Simulation summary

Compound, Symmetry, Case, Theory, Remark, Enthalpy of formation [eV atom⁻¹], lab value
V2Sn3Te10, C2/m, -, HSE06+D3(BJ), doubtful: it includes the strain energy of another functional's geometry, -0.3, -
NbRh3, P63/mmc, -, MACE-MPA-0 (machine-learned potential), -, -0.5, -
Mn5Fe, Amm2, -, TM, doubtful: it includes the strain energy of another functional's geometry, 0.1, -
Sc2NbMo3, R-3m, -, hybrid DFT (HSE06), -, 0.1, -
HgAlSbS, R3m, -, DFT (r2SCAN), -, -0.4, -
Y3Pt4As4, Immm, -, DFT (r2SCAN), -, -1.1, -
AgAu2Sn4, R-3m, -, DFT (r2SCAN), -, 0.0, -
Hf2ZrSnTe6S2, P2/m, -, hybrid DFT (HSE06), doubtful: it includes the strain energy of another functional's geometry, -0.9, -
MgBi2O4, C2/m, -, PBEsol+D3(BJ), doubtful: it includes the strain energy of another functional's geometry, -1.7, -
CuInTe2, R3m, -, DFT-PBEsol, -, -0.2, CuInTe2 (I-42d): formation enthalpy -107.1 kJ/mol
ScICl, P-1, -, r2SCAN+D3(BJ), doubtful: it includes the strain energy of another functional's geometry, -1.9, -
AuZn2Pd, P4/mmm, -, PET-MAD-S 1.6 (machine-learned potential), doubtful: it relaxed to a cell whose proportions differ from the given one's by over 8%, -0.4, -
CuCd2InS4, Cm, -, DFT-PBEsol, -, -0.6, -
AgSeO2F, P21/m, -, DFT (LDA), doubtful: it includes the strain energy of another functional's geometry, -0.7, -
VRuCrPt, Pmmm, -, AM05, doubtful: it includes the strain energy of another functional's geometry, -0.2, -
LiTaO2, P63/mmc, -, MACE-MPA-0 (machine-learned potential), -, -2.4, -
LaFeSe3, Pnma, FM state, DFT (r2SCAN), -, -1.3, -
Ti2SnSe6, P-31m, -, r2SCAN+D3(BJ), -, -1.0, -
Sn3S5Se, P3m1, -, DFT (LDA), doubtful: it includes the strain energy of another functional's geometry, -0.2, -
HfZrIn6, P4/mmm, -, DFT-PBEsol, -, -0.2, -
AlSBr, P21/m, -, PET-OMAD-S+D3(BJ) (machine-learned potential), doubtful: it relaxed to a cell whose proportions differ from the given one's by over 8%, -1.2, -
CdHg3MgSe5, Imm2, -, DFT-PBEsol, -, -0.5, -
SrZn5Se6, C2/m, -, DFT (r2SCAN), -, -0.8, -
RhAg3Cu4, I4/mmm, -, DFT (r2SCAN), -, 0.1, -